First-principles data

- tetragonal Ag3SbO4 (space group P4122, #91): r2SCAN ΔE_f -0.77 eV atom⁻¹
- tetragonal La2Co2O3Se2 (space group I4/mmm, #139): r2SCAN ΔE_f -2.19 eV atom⁻¹